{"compound": "Cu (110) covered by Na (110)", "method": "r2SCAN+rVV10", "work of separation [J/m²]": 1.51, "shortest distance across [Å]": 2.76, "contact potential [eV]": -1.57}
{"compound": "C2/m As2Te3(001) on I41/amd TiO2(112)", "method": "r2SCAN+rVV10", "work of separation [J/m²]": 0.242, "shortest distance across [Å]": 2.89, "interface dipole [eV]": -0.622}
{"compound": "InAs (111)A covered by Ti (0001)", "method": "r2SCAN+rVV10", "remark": "this method failed a lab check: work of separation", "work of separation [J/m²]": 2.95}
{"compound": "Si₂N₂O (110) covered by Cu (100)", "method": "r2SCAN+rVV10", "remark": "this method failed a lab check: work of separation", "work of separation [J/m²]": 1.93}
{"compound": "ZrSi₂ (001) covered by Pd₂Si (101̄0), fit 3", "method": "r2SCAN+rVV10", "work of separation [J/m²]": 2.94, "shortest distance across [Å]": 2.32, "contact potential [eV]": 0.238}
{"compound": "IrF₃ (112̄0) covered by TiO₂ (100) [P4₂/mnm]", "method": "r2SCAN+rVV10", "work of separation [J/m²]": 2.69, "shortest distance across [Å]": 1.98, "interface dipole [eV]": -0.948}
{"compound": "hexagonal Si₃N₄ (101̄0) covered by Ag₂O₃ (110)", "method": "r2SCAN+rVV10", "work of separation [J/m²]": 2.99, "shortest distance across [Å]": 1.29, "interface dipole [eV]": 0.337}
{"compound": "AlAs (110) covered by MnO₂ (110)", "method": "r2SCAN+rVV10", "work of separation [J/m²]": 1.97, "shortest distance across [Å]": 1.77, "interface dipole [eV]": 2.26}
{"compound": "Au (111)/BiOCl (001) (matlockite structure)", "method": "r2SCAN+rVV10", "remark": "this method failed a lab check: a work of adhesion's change between two substrates", "work of separation [J/m²]": 0.400, "work of adhesion (at most twice the metal's surface energy) [J/m²]": 0.399, "contact angle [degrees]": 132}
{"compound": "P21/c TlAsS2(001) on F-43m NbFeSb(100)", "method": "r2SCAN+rVV10", "work of separation [J/m²]": 2.32, "shortest distance across [Å]": 2.21, "interface dipole [eV]": 0.582}
{"compound": "RbLuS₂ (0001) covered by FeCo (110), fit 2", "method": "r2SCAN+rVV10", "remark": "this method failed a lab check: work of separation", "work of separation [J/m²]": 0.448}
{"compound": "P4/nmm CuMnAs(100) on R-3m Bi2Te2Se(0001)", "method": "r2SCAN+rVV10", "remark": "this method failed a lab check: work of separation", "work of separation [J/m²]": 0.553}
{"compound": "La₂O₂Se (0001) covered by Ti₅Se₄ (110)", "method": "r2SCAN+rVV10", "remark": "this method failed a lab check: work of separation", "work of separation [J/m²]": 1.02}
{"compound": "Fm-3m PtIn2(111) on P-6m2 MoP(0001), fit 3", "method": "r2SCAN+rVV10", "work of separation [J/m²]": 2.76, "shortest distance across [Å]": 2.62, "contact potential [eV]": -0.0332}
{"compound": "Ba₃P₂O₈ (011̄5) covered by TaAs₂ (101̄)", "method": "r2SCAN+rVV10", "remark": "this method failed a lab check: work of separation", "work of separation [J/m²]": 0.473}
{"compound": "Ti₂AlC (0001) covered by TaB₂ (0001)", "method": "r2SCAN+rVV10", "work of separation [J/m²]": 7.57, "shortest distance across [Å]": 2.36, "contact potential [eV]": 1.52}